Within r2SCAN+U+rVV10, trigonal CsSrMn₂I₈ (P3̄) is found to have a volume of 43.4 Å³/atom. Within r2SCAN, cubic LaCu₄Ag (F4̄3m) is found to have a colour CIELAB (L*) of 79, a colour CIELAB (a*) of -1, a colour CIELAB (b*) of 7 and a colour CIELAB (C*) of 7. Within r2SCAN, triclinic Sr₄Hf₃IrO₁₂ (P1̄) is found to have a magnetisation of 0.044 T and a spin polarisation at Fermi level of -100 %. tetragonal MgCo₈ (I4/mmm) was studied in r2SCAN, where its magnetisation equals 1.59 T and its spin polarisation at Fermi level equals -62 %. Within r2SCAN shifted to the HSE06 gap, Ag2Zr(SeO3)2F2 (Cmce) is found to have a refractive index at long wavelengths of 1.92, an electronic permittivity of 3.69, a refractive index at 589 nm of 1.96, a birefringence at long wavelengths of 0.060, a birefringence at 589 nm of 0.063 and a Abbe number of 33. Within r2SCAN, orthorhombic Th₂Al₂C₃ (Pnnm) is found to have an electrons per atom (filled shells, Th 6d) of 2.3, an electrons per atom (filled shells, Th 5f) of 0.7, a band centre from the Fermi level (filled shells, Th 5f) of -1.83 eV, an electrons per atom (filled shells, Al 3p) of 1.6, an electrons per atom (filled shells, C 2p) of 3.3 and a band centre from the Fermi level (filled shells, C 2p) of -2.44 eV. Within r2SCAN, monoclinic Sr₃IrO₆ (P2₁/c) is found to have an electrons per atom (filled shells, Ir 5d) of 6.0, a band centre from the valence band top (filled shells, Ir 5d) of -4.93 eV, an electrons per atom (filled shells, O 2p) of 5.1 and a band centre from the valence band top (filled shells, O 2p) of -2.42 eV. monoclinic KNd₃Te₈ (P2₁/c) was studied in r2SCAN+rVV10, where its electron mass (along b) equals 0.32 m_e, its electron mass (along c) equals 0.35 m_e and its electron mass (normal to the bc plane) equals 4.3 m_e.